Computed values

When Fe3SeS2 (P-62m) is calculated with r²SCAN, the highest magnetic moment on any atom is 3.13 Bohr magnetons, the magnetisation μ_0M is 0.00 T and the magnetic energy difference ΔE = E_other − E_FM (lowest-energy other order) is -257 meV per magnetic atom.
We ran r²SCAN on Y4Ge (P-42_1c) and found that its magnetic moment is 0.4 μ_B/atom.
We ran r2SCAN+rVV10 on CuMgMnPtSe4 (P-1) and found that its formation energy is -0.6 eV/atom.
We ran r2SCAN+DMFT at 600 K with a fixed double counting, paramagnetic on NbV4Ga3 (Im-3m) (double counting: fixed, bands: r2scan, kelvin: 600) and found that its DMFT gap in the paramagnetic phase is 0.0 eV, its DMFT long-time local moment along one axis in the paramagnetic state, maximum over sites is 0.57 Bohr magnetons and its maximum instantaneous local moment along a single axis (DMFT) is 1.97 Bohr magnetons.